Computed values

When an O atom (bonded to 1 In and 2 Ga at 1.81 to 2.18 Å) in a-In–Ga–Zn–O with cation ratio In:Ga:Zn = 1:3:2 (quenched sample no. 4, free of defects) is calculated with r²SCAN (remark: such values missed their lab check; a learned potential made the glass), the quadrupole coupling C_Q of ¹⁷O is 5.37 MHz and the field-gradient asymmetry η is 0.61.

When an O atom (bonded to 3 In; 3.24 Å from the defect) at interstitial H (charge -1; as a hydroxyl; nearest metals Ga at 2.5 Å, Zn at 2.5 Å, In at 2.7 Å, Zn at 3.0 Å and In at 3.1 Å) in low-density non-crystalline InGaZnO4 (mass density 5.24 g/cm³) is calculated with HSE06 on r²SCAN geometries (remark: such values missed their lab check; a learned potential made the glass; it may ionize in a larger cell; metals trap two of the electrons, and in HSE06 such forms are almost never as stable as charge +1; includes a lasting rearrangement of the glass), the quadrupole coupling C_Q of ¹⁷O is 6.01 MHz.

We ran r²SCAN on an O atom (bonded to 3 In; 3.39 Å from the defect) at interstitial H (charge +1; as a hydroxyl; nearest metals In at 2.5 Å, In at 2.7 Å, In at 2.7 Å, Ga at 2.8 Å and Ga at 2.9 Å) in amorphous ternary oxide containing indium and gallium in a mole ratio of 3 to 1 (remark: such values missed their lab check; a learned potential made the glass; includes a lasting rearrangement of the glass) and found that its quadrupole coupling C_Q of ¹⁷O is 4.63 MHz and its field-gradient asymmetry η is 0.32.

When an O atom (bonded to 1 In and 2 Ga at 1.85 to 2.15 Å) in a-In–Ga–Zn–O with cation ratio In:Ga:Zn = 2:2:1 (quenched sample no. 1, free of defects) is calculated with LAK on r²SCAN geometries (remark: such values missed their lab check; a learned potential made the glass), the quadrupole coupling C_Q of ¹⁷O is 3.93 MHz.

We ran HSE06 on r²SCAN geometries on an O atom (bonded to 2 In and 1 Ga; 2.96 Å from the defect) at an O vacancy holding one H (charge -1; as H on metal; the missing O was bonded to 1 In, 2 Ga and 1 Zn; nearest metals Ga at 1.8 Å, In at 2.0 Å, In at 2.2 Å, Zn at 2.5 Å and In at 3.2 Å) in a-In–Ga–Zn–O with cation ratio In:Ga:Zn = 1:2:1 (remark: such values missed their lab check; a learned potential made the glass; the structure isn't a minimum in HSE06; metals trap two of the electrons, and in HSE06 such forms are almost never as stable as charge +1) and found that its quadrupole coupling C_Q of ¹⁷O is 3.82 MHz.

When an O atom (bonded to 3 In and 1 Zn; 3.27 Å from the defect) at an O vacancy (charge +2; the missing O was bonded to 4 In; nearest metals In at 2.3 Å, In at 2.3 Å, In at 2.6 Å, In at 2.6 Å and In at 3.3 Å) in amorphous In-Ga-Zn oxide (In:Ga:Zn = 4:2:3) is calculated with LAK on r²SCAN geometries (remark: such values missed their lab check; a learned potential made the glass), the quadrupole coupling C_Q of ¹⁷O is -2.64 MHz.

When an O atom (bonded to 1 In and 2 Zn; 3.53 Å from the defect) at interstitial H (charge -1; as H on metal; nearest metals In at 2.0 Å, In at 2.1 Å, Zn at 2.4 Å, Zn at 2.6 Å and Zn at 2.7 Å) in amorphous ternary oxide containing indium and zinc in a mole ratio of 1 to 3 is calculated with LAK on r²SCAN geometries (remark: such values missed their lab check; a learned potential made the glass; usually not the lowest form at this charge), the quadrupole coupling C_Q of ¹⁷O is 3.36 MHz.

We ran HSE06 on r²SCAN geometries on an O atom (bonded to 4 In; 3.63 Å from the defect) at an O vacancy holding one H (charge +1; as H on metal; the missing O was bonded to 4 In; nearest metals In at 2.2 Å, In at 2.3 Å, In at 2.4 Å, In at 2.5 Å and In at 3.7 Å) in amorphous ternary oxide containing indium and gallium in a mole ratio of 1 to 1 (remark: such values missed their lab check; a learned potential made the glass) and found that its quadrupole coupling C_Q of ¹⁷O is 2.11 MHz.

When an O atom (bonded to 2 In and 1 Ga; 2.82 Å from the defect) at interstitial H (charge -1; as a hydroxyl; nearest metals Zn at 2.4 Å, Zn at 2.4 Å, In at 2.6 Å, In at 2.7 Å and In at 2.9 Å) in a-In–Ga–Zn–O with cation ratio In:Ga:Zn = 3:1:2 is calculated with HSE06 on r²SCAN geometries (remark: such values missed their lab check; a learned potential made the glass; the structure isn't a minimum in HSE06; it may ionize in a larger cell; metals trap two of the electrons, and in HSE06 such forms are almost never as stable as charge +1; includes a lasting rearrangement of the glass), the quadrupole coupling C_Q of ¹⁷O is 4.45 MHz.

We ran LAK on r²SCAN geometries on an O atom (neighbours Ga at 1.91 Å (which has 4 O), Zn at 2.01 Å (4 O), Zn at 2.06 Å (3 O), In at 2.19 Å (4 O); 2.62 Å from the defect) at an O vacancy holding one H (charge +1; as H on metal; the missing O was bonded to 2 In and 2 Zn; nearest metals Zn at 1.8 Å, In at 2.1 Å, In at 2.3 Å, Zn at 2.5 Å and In at 3.1 Å) in a-In–Ga–Zn–O with cation ratio In:Ga:Zn = 1:1:2 (remark: such values missed their lab check; a learned potential made the glass) and found that its quadrupole coupling C_Q of ¹⁷O is -3.29 MHz and its field-gradient asymmetry η is 0.11.

When an O atom (bonded to 3 In and 1 Zn; 3.30 Å from the defect) at an O vacancy (charge +2; the missing O was bonded to 2 In, 1 Ga and 1 Zn; nearest metals Zn at 2.2 Å, Ga at 2.4 Å, In at 2.4 Å, In at 2.6 Å and Zn at 3.5 Å) in a-In–Ga–Zn–O with cation ratio In:Ga:Zn = 2:1:1 is calculated with r²SCAN (remark: such values missed their lab check; a learned potential made the glass), the quadrupole coupling C_Q of ¹⁷O is -2.23 MHz and the field-gradient asymmetry η is 0.74.

We ran LAK on r²SCAN geometries on an O atom (bonded to 1 Ga and 3 Zn; to 1 Ga and 2 Zn without the defect; 3.40 Å from the defect) at interstitial H (charge -1; as a hydroxyl; nearest metals Zn at 2.5 Å, Ga at 2.6 Å, Zn at 2.6 Å, Zn at 2.6 Å and Zn at 2.6 Å) in amorphous Ga-Zn oxide (Ga:Zn = 1:1) (remark: such values missed their lab check; a learned potential made the glass; it may ionize in a larger cell; metals trap two of the electrons, and in HSE06 such forms are almost never as stable as charge +1; includes a lasting rearrangement of the glass) and found that its quadrupole coupling C_Q of ¹⁷O is 4.18 MHz.